Calculations on PdAl6Ge2 [#189] with PET-OMAD-S (machine-learned potential) yield an elastic constant C44 of 36.07 GPa, an isotropic Poisson ratio (VRH) of 0.312, a longitudinal sound speed in the polycrystalline material of 5.503 km s⁻¹, a v_t (polycrystal) of 2.876 km s⁻¹ and a Debye temperature derived from elastic moduli of 374.9 K.

Calculations on ordered Cd0.8Zn0.2Te [#160] with MACE-MPA-0+D3(BJ) (machine-learned potential) yield an elastic constant C44 of 9.59 GPa, an isotropic Poisson ratio (VRH) of 0.371, a longitudinal sound speed in the polycrystalline material of 3.159 km s⁻¹, a v_t (polycrystal) of 1.432 km s⁻¹ and a Debye temperature derived from elastic moduli of 148.8 K.

With DFT (LDA), we obtain for MgNiCuZn [#216] an elastic constant C44 of 107.2 GPa and an isotropic Poisson ratio (VRH) of 0.331.

Calculations on La2GaTe [#123] with hybrid DFT (HSE06) yield an elastic constant C44 of 17.22 GPa.

Calculations on Ta2TiAlN2 [P4/nmm] with PET-MAD-S 1.6 (machine-learned potential) yield an elastic constant C44 of 119.4 GPa, an isotropic Poisson ratio (VRH) of 0.299, a longitudinal sound speed in the polycrystalline material of 5.602 km s⁻¹, a v_t (polycrystal) of 2.997 km s⁻¹ and a Debye temperature derived from elastic moduli of 432.4 K.

Calculations on SrPtSn2Si [I4mm] with PET-OMat-S (machine-learned potential) yield an elastic constant C44 of 33.54 GPa, an isotropic Poisson ratio (VRH) of 0.331, a longitudinal sound speed in the polycrystalline material of 3.680 km s⁻¹, a v_t (polycrystal) of 1.850 km s⁻¹ and a Debye temperature derived from elastic moduli of 214.5 K.

Calculations on TiSi2S6 [#162] with HISS yield an elastic constant C44 of 82.25 GPa, an isotropic Poisson ratio (VRH) of 0.252, a longitudinal sound speed in the polycrystalline material of 8.251 km s⁻¹, a v_t (polycrystal) of 4.754 km s⁻¹ and a Debye temperature derived from elastic moduli of 613.0 K.

With PET-OMat-S (machine-learned potential), we obtain for MnFe2ZnN [#123] an elastic constant C44 of 48.67 GPa, an isotropic Poisson ratio (VRH) of 0.245, a longitudinal sound speed in the polycrystalline material of 4.845 km s⁻¹, a v_t (polycrystal) of 2.816 km s⁻¹ and a Debye temperature derived from elastic moduli of 419.9 K.